When rhombohedral InHf$_{4}$S$_{8}$ (R$\bar{3}$m, #166) is calculated with r²SCAN, the density ρ is 5.79 g/cc, the decomposition energy (negative if stable) is 17 meV per atom, the energy of cohesion is 5.61 eV atom⁻¹ and the total DOS at the Fermi energy is 0.22 per eV per atom.

We ran derived from a search for surface states (r2SCAN) on monoclinic Sr$_{3}$W$_{2}$O$_{9}$ (C2/c, #15) (remark: may differ on a face or cut of like energy) and found that its semi-local surface gap normalised to the bulk value, E$_{g}$,surf/E$_{g}$,bulk is 100 %.